DFT results

Compound  Symmetry  Functional  Result
Cu2TiSe3  C2/m  r²SCAN  average second-order on-site IFC of Cu atoms 87 N/m; average second-order on-site IFC of Ti atoms 150 N/m; average second-order on-site IFC of Se atoms 132 N/m
normal spinel Mg2TiO4  Fd-3m  r²SCAN  average second-order on-site IFC of Mg atoms 182 N/m; average second-order on-site IFC of Ti atoms 528 N/m; average second-order on-site IFC of O atoms 224 N/m
Bi$_2$Ba$_2$O$_7$  Imma  r²SCAN  average second-order on-site IFC of Ba atoms 101 N/m; average second-order on-site IFC of Bi atoms 405 N/m; average second-order on-site IFC of O atoms 144 N/m
OsOCl2  Immm  r²SCAN+rVV10  average second-order on-site IFC of Os atoms 476 N/m; average second-order on-site IFC of O atoms 334 N/m; average second-order on-site IFC of Cl atoms 128 N/m
CuP$_2$  P2$_1$/c  r²SCAN  average second-order on-site IFC of Cu atoms 88 N/m; average second-order on-site IFC of P atoms 216 N/m
CoMgF$_6$  R$\bar{3}$  r²SCAN+U  average second-order on-site IFC of Mg atoms 159 N/m; average second-order on-site IFC of Co atoms 724 N/m; average second-order on-site IFC of F atoms 162 N/m
Au$_3$P$_{11}$  Cm  r²SCAN  average second-order on-site IFC of Au atoms 67 N/m; average second-order on-site IFC of P atoms 202 N/m
Mg2BN2Br  C2/c  r²SCAN  average second-order on-site IFC of Mg atoms 137 N/m; average second-order on-site IFC of B atoms 599 N/m; average second-order on-site IFC of N atoms 413 N/m; average second-order on-site IFC of Br atoms 56 N/m
D022 Ni$_3$Ta  -  r²SCAN  average second-order on-site IFC of Ta atoms 220 N/m; average second-order on-site IFC of Ni atoms 150 N/m
Ga$_6$Fe$_6$Sc  Immm  r²SCAN  average second-order on-site IFC of Sc atoms 101 N/m; average second-order on-site IFC of Fe atoms 183 N/m; average second-order on-site IFC of Ga atoms 116 N/m
CaRuO4  I41/amd  r²SCAN  average second-order on-site IFC of Ca atoms 105 N/m; average second-order on-site IFC of Ru atoms 686 N/m; average second-order on-site IFC of O atoms 222 N/m
BaVP$_2$O$_8$  C2/m  r²SCAN+U  average second-order on-site IFC of Ba atoms 81 N/m; average second-order on-site IFC of V atoms 427 N/m; average second-order on-site IFC of P atoms 970 N/m; average second-order on-site IFC of O atoms 340 N/m